{"formula": "CH3NCH adsorbed on Al/Co-terminated CoAl(110)", "xc": "r2SCAN+rVV10//rev-vdW-DF2", "remark": "the same calculation in rev-vdW-DF2 missed its lab check; the slab's lower magnetic state isn't used", "formation energy (against CH4(g), NH3(g) and H2(g)) [eV]": 1.44}